DFT results

non-crystalline In–Ga–Zn oxide with [In]:[Ga]:[Zn] = 1:4:1, Ga atom (bonded to 4 O at 1.80 to 1.98 Å), defect-free quenched configuration #6
functional: r2SCAN with semicore states
remark: such values missed their lab check; a learned potential made the glass
⁷¹Ga quadrupole coupling constant (C_Q): 30.4 MHz

hydroxylated bixbyite In2O3(111) surface with 3.4 bridging OH groups per nm², surface In atom (bonded to 5 O; 1.5 Å below the adsorbate-free surface's top heavy atom) beside the adsorbed product of the step O-GaEt2* + H2O → O-GaEt(OH)* + C2H6 (earlier: GaEt3 binds at O-H and loses Et as C2H6), θ = 0.56 nm⁻²
functional: r2SCAN on r2SCAN+rVV10 geometries
remark: the product may have lower forms
ground-state Bader charge of In: 1.88 e
Bader charge of In with the core hole (hole charge included): 2.28 e

non-crystalline In–Ga–Zn oxide with [In]:[Ga]:[Zn] = 1:1:2, O atom (bonded to 3 In and 1 Zn; 2.66 Å from the defect) at an O vacancy holding one H (charge +1; as H on metal; the missing O was bonded to 1 In, 1 Ga and 2 Zn; nearest metals Ga at 1.8 Å, Zn at 2.2 Å, In at 2.5 Å, Zn at 2.9 Å and Ga at 3.2 Å)
functional: DFT-r2SCAN
remark: not checked against measurements; a learned potential made the glass; without the cell's charged background, about 0.2 eV higher per unit of positive charge; with the core hole its sign may differ
O 1s binding energy shift without final-state effects, relative to the O average in the defect-free film: 0.02 eV
initial-state O 1s core-level binding energy shift relative to the same atom in the defect-free structure: 0.30 eV

dried non-crystalline SiO2 with strained, surface-exposed Si and free OH at an areal density of 1.4 nm⁻², Mg atom (bonded to 6 C, and to O of the surface) of intact adsorbed MgCp2, θ = 0.69 nm⁻²
functional: PBEsol ΔSCF on r2SCAN+rVV10 geometries
remark: not checked against measurements; one small patch, and a learned potential made the glass; the surface is metastable, as it has a lower form; partly dissociated, with a bond stretched by over 18%; at best metastable, as a reacted form is lower
ΔE_B(Mg 2p3/2) relative to Mg bonded to 10 C in gas-phase Cp2Mg: 0.57 eV

bare C54-TiSi2(001), N atom (bonded to 2 C and Hf, and to Ti of the surface; one of 2 alike) of intact adsorbed Hf(NEtMe)4, coverage 0.64 per nm²
functional: RPBE ΔSCF on r2SCAN+rVV10 geometries
remark: its lab check passed, but had no case like this; the thin slab distorts; the surface is metastable, as it has a lower form
BE(N 1s) relative to the Fermi edge with single-line experimental calibration: 398.29 eV

aqueous cleavage of the Si-N bond of Si(OSi(OH)3)(OH)2-NHSiH3 (a cluster model of nitride with silica on it) by H2F3⁻, associative pathway, 3 additional explicit waters, etchant concentration 1 mol/L
functional: ωB97M-V/C-PCM//B3LYP-D4
remark: this method missed its lab check; the change with temperature is unreliable; ωB97M-V's Si-N barriers are far below those from measured etch rates
log₁₀(k_TST/s⁻¹) per bond (80 °C, [etchant] = 1 M): 4.9

the gas-phase abstraction TaH3Cp2 + NH2 → TaH2Cp2 + NH3
functional: transition-state theory with Eckart tunneling on PBE0-D3(BJ)//ωB97X-D3(BJ)
remark: not checked against measurements; overstated, as the saddle lies below the reactants; strong spin-orbit coupling is left out
log₁₀[k_∞(100 °C)/(cm³ molec⁻¹ s⁻¹)]: -10.7
log₁₀[k_∞(200 °C)/(cm³ molec⁻¹ s⁻¹)]: -11.1
log₁₀[k_∞(300 °C)/(cm³ molec⁻¹ s⁻¹)]: -11.3
log₁₀[k_∞(400 °C)/(cm³ molec⁻¹ s⁻¹)]: -11.5

polar orthorhombic (Pca21) ZrO2 with Ti on 12.5% of the cation sites, (111) film at -2% biaxial strain, one quasi-random Zr28Ti4O64 cell, lowest unconstrained path found for polarization reversal in 32 formula units
functional: DFT-PBEsol
remark: not checked against measurements
polarization switching barrier: 16.8 meV per formula unit